Calculated properties

Crystal	Case	Functional	Remark	Initial-state In 1s binding-energy shift (relative to its element's mean in the defect-free film) [eV]	Initial-state In 1s binding-energy shift (relative to the same atom without the defect) [eV]
low-density a-InGaZnO<sub>4</sub> model with ρ = 5.53 g·cm⁻³	In atom (bonded to 5 O; 3.77 Å from the defect) at interstitial H (charge -1; as a hydroxyl; nearest metals Zn at 2.3 Å, In at 2.5 Å, In at 2.6 Å, In at 3.0 Å and Ga at 3.5 Å)	r²SCAN	not checked against measurements; a learned potential made the glass; metals trap two of the electrons, and in HSE06 such forms are almost never as stable as charge +1; includes a lasting rearrangement of the glass; without the cell's charged background, about 0.2 eV higher per unit of positive charge; with the core hole its sign may differ	-0.02	-0.42